the reaction Ru(C2H5)Cp(CO)2* → Ru(C2H5)(CO)2* + (Cp)* on Ru(10-11) was studied in harmonic transition-state theory on rev-vdW-DF2 (remark: this method missed its lab check on barriers; DFT didn't follow the whole path), where its base-10 logarithm of the forward reaction rate constant in s⁻¹ at 200 °C equals 10.7, its base-10 logarithm of the forward reaction rate constant in s⁻¹ at 300 °C equals 11.2, its base-10 logarithm of the forward reaction rate constant in s⁻¹ at 400 °C equals 11.4, its log10 of the reverse reaction rate per site in s⁻¹ at unit coverages and 300 °C equals -3.3 and its log10 of the reactive sticking coefficient at 300 °C equals 0.0.
Within harmonic transition-state theory on rev-vdW-DF2, the surface step SiH3OC(CF3)(CHC(CF3)(O))* → SiH2OC(CF3)(CHC(CF3)(O))* + H* on the Rh(100) surface (remark: this method missed its lab check on barriers; it probably has a faster way to split; the saddle is mainly another motion than the bond's breaking) is found to have a base-10 logarithm of the forward reaction rate constant in s⁻¹ at 200 °C of 12.1, a base-10 logarithm of the forward reaction rate constant in s⁻¹ at 300 °C of 12.3, a base-10 logarithm of the forward reaction rate constant in s⁻¹ at 400 °C of 12.4, a log10 of the reverse reaction rate per site in s⁻¹ at unit coverages and 300 °C of 1.8 and a log10 of the reactive sticking coefficient at 300 °C of 0.0.
the decomposition of HCHO* to HCO* + H* on the (110) surface of molybdenum precovered with ethylbenzene at 1.7 molecules per square nanometer (1.75 nm² cell, PhEt: ethylbenzene) was studied in harmonic transition-state theory on rev-vdW-DF2 (remark: this method missed its lab check on clean surfaces' barriers; the search may have missed a lower arrangement of the layer), where its base-10 logarithm of the forward reaction rate constant in s⁻¹ at 200 °C equals 10.1, its base-10 logarithm of the forward reaction rate constant in s⁻¹ at 300 °C equals 10.7, its base-10 logarithm of the forward reaction rate constant in s⁻¹ at 400 °C equals 11.1 and its log10 of the reverse reaction rate per site in s⁻¹ at unit coverages and 300 °C equals 5.3.
the reaction Ir(MeCp)(cod)* → Ir(cod)* + (MeCp)* on Ir(211) precovered with 7.7 CO per nm² (1.82 nm² cell, cod: 1,5-cyclooctadiene) was studied in harmonic transition-state theory on RPBE//rev-vdW-DF2 (remark: no saddle, and the path may rise further; may be too fast, as any rise to the separated fragments isn't counted; the reactant is unbound in this method, so this means little), where its base-10 logarithm of the forward reaction rate constant in s⁻¹ at 200 °C equals -29.6, its base-10 logarithm of the forward reaction rate constant in s⁻¹ at 300 °C equals -22.5 and its base-10 logarithm of the forward reaction rate constant in s⁻¹ at 400 °C equals -17.6.
Within harmonic transition-state theory on RPBE//rev-vdW-DF2, the splitting of Ni(C2H4)Cl* into NiCl* and C2H4* on the NiAl(100) surface with aluminum as the outermost layer is found to have a base-10 logarithm of the forward reaction rate constant in s⁻¹ at 200 °C of 7.3, a base-10 logarithm of the forward reaction rate constant in s⁻¹ at 300 °C of 8.4, a base-10 logarithm of the forward reaction rate constant in s⁻¹ at 400 °C of 9.1 and a log10 of the reverse reaction rate per site in s⁻¹ at unit coverages and 300 °C of 4.8.